First-principles data

formula	space group	system	method	remark	result	lab value
Pb3ZnS2Se2	R3m	-	r2SCAN meta-GGA	-	computed band gap 0.81 eV	-
orthorhombic germania (GeO$_2$)	Ima2, No. 46	+2% strain applied along the [100] axis	HSE06 hybrid DFT	-	computed band gap 5.60 eV	unstrained GeO2 (rutile, P42/mnm): band gap = 4.68 eV
orthorhombic KLiTlTaSe$_4$	I222, No. 23	-	DFT (PBEsol)	-	volume 26.8 Å³ per atom	-
monoclinic CsKO$_2$Cl	Cm, No. 8	-	DFT (PBEsol)	-	elastic Debye temperature 167.8 K	-
Li2In2TeSe3	C2	-	HSE06 hybrid DFT	-	volume 27.9 Å³ per atom	-
monoclinic LaMg$_2$As$_2$	C2/m, No. 12	-	HSE06 hybrid DFT	-	density of states within about 0.4 eV of the Fermi level 0.272 states/eV per atom	-
monoclinic Li$_2$Ga$_2$SeS$_3$	C2, No. 5	-	HISS+SOC	-	longitudinal speed of sound in a polycrystal 4.962 km/s; transverse speed of sound in a polycrystal 2.727 km/s; elastic Debye temperature 330.6 K	-
Ti2NbGeSi5	C2	-	r2SCAN meta-GGA	-	mean distance from the Nb site to its 10 nearest neighbours 2.707 Å	-
rhombohedral Ti$_3$Mo$_2$	R$\bar{3}$m, No. 166	biaxially strained by +2% in the (0001) plane	HISS	without LO-TO splitting	top optical phonon 282 cm⁻¹	-
trigonal CaMg$_2$PAs	P3m1, No. 156	-	M08-HX	-	computed smallest direct gap 4.847 eV	-
rhombohedral SnPb$_4$Se$_4$Te	R3m, No. 160	-	HSE06 hybrid DFT	doubtful	hole mass (harmonic mean over directions) 0.108 m_e	-
monoclinic Rb$_2$H$_2$Te	C2/c, No. 15	biaxially strained by +1.6% in the (100) plane	r2SCAN meta-GGA	-	volume 31.5 Å³ per atom	-
YNiGe2	Amm2	-	r2SCAN meta-GGA	-	density 6.002 g/cm³; mean distance to the nearest neighbour 2.441 Å; lattice constant a 4.059 Å; lattice constant b 6.107 Å; lattice constant c 6.537 Å; mean distance from the Ge site to its first shell of neighbours 2.243 Å	-
LaHTeSe	Pm	-	HSE06+D3	-	mean distance from the La site to its first shell of neighbours 3.201 Å	-
triclinic NaAgHgSiSeTe$_3$	P1, No. 1	-	HSE06 hybrid DFT	-	volume 31.5 Å³ per atom	-
tetragonal NbVFe$_2$Sb$_2$	P$\bar{4}$m2, No. 115	-	r2SCAN meta-GGA	-	volume 16.6 Å³ per atom	-